Computed values

We ran PBEsol ΔSCF on r2SCAN+rVV10 geometries on an O atom (bonded to H and C, and to 2 Ta of the surface) of intact adsorbed MeOH on clean Ta(110) (adsorbed at a surface density of 0.81 × 10¹⁴ per cm²) (remark: not checked against measurements; at best metastable, as a reacted form is lower) and found that its core-level O 1s binding-energy shift (relative to O bonded to H and C in gaseous MeOH, after adding the adsorbate-free surface's work function) is -0.43 eV.